DFT results

Q: What does rVV10 give for ordered ReS₀.₅Se₁.₅ (space group P-3m1)?
A: The compression modulus is 48 GPa.

Q: What does DFT (PBEsol) give for In₂AlGaS₄ (space group Cm)?
A: The compression modulus is 35 GPa.

Q: What does PET-OMAD-S (machine-learned potential) give for Zr₃Ga (space group Pm-3n)?
A: The compression modulus is 97 GPa.

Q: What does DFT (PBEsol) give for Ba2CuAgGe6 (space group Amm2)?
A: The compression modulus is 67 GPa.

Q: What does DFT (PBEsol) give for Ti₂IrSi₂ (space group Immm)?
A: The compression modulus is 191 GPa.

Q: What does HSE06 hybrid DFT give for Nb₂WZn (space group P4/mmm)?
A: The compression modulus is 191 GPa.

Task: estimate the HSE06 hybrid DFT result for Na₂Li₂SrP₂ (space group R-3m).
Answer: compression modulus 38 GPa

Task: estimate the PET-OMAD-S (machine-learned potential) result for Ag₃NbSe₂Te₂ (space group Cmm2).
Answer: compression modulus 25 GPa

Q: What does PET-OMat-S (machine-learned potential) give for KLi2As (space group R3m)?
A: The compression modulus is 19 GPa.

Task: estimate the DFT (PBEsol) result for Sc₄HfCd (space group P4/mmm).
Answer: compression modulus 68 GPa

Task: estimate the CHGNet 0.3.0 (machine-learned potential) result for SrGeAs₂O₈ (space group C2/m).
Answer: compression modulus 56 GPa

Q: What does rVV10 give for Ta₂NbTiS₈ (space group Pmm2)?
A: The compression modulus is 51 GPa.

Task: estimate the DFT (PBEsol) result for Sr₃CaAu₂Sb₂ (space group P-4m2).
Answer: compression modulus 45 GPa

Q: What does PET-OMAD-S (machine-learned potential) give for AuIn₄AlTe₈ (space group P-42m)?
A: The compression modulus is 26 GPa.

Q: What does DFT (PBEsol) give for LuAlTa₂O₈ (space group P2/m)?
A: The compression modulus is 208 GPa.

Task: estimate the MACE-MPA-0 (machine-learned potential) result for RbRhSe₂ (space group R-3m).
Answer: compression modulus 48 GPa

Task: estimate the DFT (PBEsol) result for YFeAl2 (space group Cmcm).
Answer: compression modulus 88 GPa

Q: What does PET-MAD-S 1.6 (machine-learned potential) give for KPt₂P₂ (space group I4/mmm)?
A: The compression modulus is 36 GPa.

Q: What does DFT (PBEsol) give for Ag₂Se (space group P2₁2₁2₁)?
A: The compression modulus is 73 GPa.

Task: estimate the Hartree-Fock result for Pb₂AlNbO₆ (space group I4/m).
Answer: compression modulus 197 GPa

Q: What does PET-OMat-S (machine-learned potential) give for TaNbSn (space group I4mm)?
A: The compression modulus is 153 GPa.

Task: estimate the r2SCAN meta-GGA result for SrAl₂C₂ (space group P-3m1).
Answer: compression modulus 122 GPa

Q: What does r2SCAN meta-GGA give for ZnZrTa (space group Cmme) (remark: doubtful)?
A: The compression modulus is 124 GPa.

Task: estimate the DFT (PBEsol) result for MgCd₂ZnTe₄ (space group Pmm2).
Answer: compression modulus 42 GPa